DFT results

formula	case	functional	remark	result
(benzene)(1,3-cyclohexadiene)ruthenium adsorbed on Co(0001), with a full layer of H in fcc hollows	coverage 1.19 per nm², intact	r²SCAN+rVV10	-	net atoms-in-molecules (Bader) charge on the adsorbate 0.06 e; ΔΦ -0.62 eV; adsorbate spin magnetic moment from Hirshfeld partitioning (absolute value) 0.00 Bohr magnetons
adsorbed HCl on bare Ni(100)	coverage 1.04 per nm², intact	r²SCAN+rVV10	at best metastable, as a reacted form is lower in r2SCAN+rVV10	net atoms-in-molecules (Bader) charge on the adsorbate 0.03 e; ΔΦ -0.49 eV; adsorbate spin magnetic moment from Hirshfeld partitioning (absolute value) 0.00 Bohr magnetons
2,4-dimethyl-1,3-pentadiene adsorbed on α-cristobalite SiO2(101) with 4.9 single silanols per nm²	coverage 0.61 per nm², intact	r²SCAN+rVV10	-	net atoms-in-molecules (Bader) charge on the adsorbate 0.07 e; change in vacuum level on adsorption -0.20 eV
SiH3SiH2 adsorbed on the Si-terminated (10-11) surface of hexagonal MoSi2	-	rev-vdW-DF2	a bond is so stretched that an adsorbate may be little more than its pieces; some starts fell apart, so it may be short-lived	net QTAIM charge on the adsorbate -0.59 e; adsorbate-induced work function change, one adsorbate per 1.07 nm² -0.24 eV; highest harmonic wavenumber of the adsorbate 2118 cm-1